{"compound": "Ba3Ag", "space_group": "P6_3/mmc, No. 194", "method": "r2SCAN", "computed band gap [eV]": 0.00}
{"compound": "Ba2NdBiO6", "space_group": "C2/m, No. 12", "method": "r²SCANh", "energy of formation [eV/atom]": -2.58}
{"compound": "scandium(III) fluoride", "space_group": "I-4, No. 82", "method": "r2SCAN", "shear modulus [GPa]": 31, "Young's modulus [GPa]": 85}
{"compound": "gadolinium orthochromite", "space_group": "Pnma, No. 62", "method": "PBE+U", "largest atomic moment [μB]": 6.78, "magnetisation [T]": 0.81, "lead of parallel spins over the best other order [meV per magnetic atom]": -24}